Computed values

Task: estimate the r²SCAN result for CsSc2PaS4 (P-6m2).
Answer: ρ_calc 5.39 g/cc, signed distance to the hull of all other phases (positive above) 42 meV atom⁻¹, cohesive energy (E_coh) 5.27 eV atom⁻¹ and electronic DOS g(EF) 0.71 per eV per atom

Task: estimate the r2SCAN+rVV10 result for K₂MgTe₂ (Ibam, orthorhombic).
Answer: ρ_calc 3.22 g/cc, signed distance to the hull of all other phases (positive above) -24 meV atom⁻¹ and cohesive energy (E_coh) 2.97 eV atom⁻¹

Q: What does r²SCAN give for Na3GaSiO5 (Pna21)?
A: The ρ_calc is 3.23 g/cc, the signed distance to the hull of all other phases (positive above) is 30 meV atom⁻¹ and the cohesive energy (E_coh) is 4.82 eV atom⁻¹.

Q: What does r²SCAN give for ditantalum silicide (P4/nmm, tetragonal) (without spin polarization)?
A: The ρ_calc is 13.05 g/cc, the cohesive energy (E_coh) is 7.11 eV atom⁻¹ and the electronic DOS g(EF) is 0.578 per eV per atom.
When Ta2Si (tetragonal, I4/mcm) is measured, the density is 13.54 g/cm³ (theoretical density).

Q: What does r2SCAN+rVV10 give for CaTbAlTe₄ (Pnma, orthorhombic)?
A: The ρ_calc is 5.00 g/cc and the signed distance to the hull of all other phases (positive above) is 7 meV atom⁻¹.

Q: What does r2SCAN+rVV10 give for ordered Zr₁.₅Ti₀.₅In₂Si₃Te (Amm2, orthorhombic)?
A: The ρ_calc is 6.15 g/cc, the signed distance to the hull of all other phases (positive above) is 39 meV atom⁻¹, the cohesive energy (E_coh) is 4.77 eV atom⁻¹ and the electronic DOS g(EF) is 0.28 per eV per atom.

Task: estimate the r2SCAN+rVV10 result for LiBSe₂ (I-42d, tetragonal).
Answer: ρ_calc 4.15 g/cc, signed distance to the hull of all other phases (positive above) 8 meV atom⁻¹ and cohesive energy (E_coh) 4.00 eV atom⁻¹

Task: estimate the r2SCAN+U result for Sr₂Ca₃V₃O₁₃ (P-6, hexagonal).
Answer: ρ_calc 3.60 g/cc and signed distance to the hull of all other phases (positive above) 17 meV atom⁻¹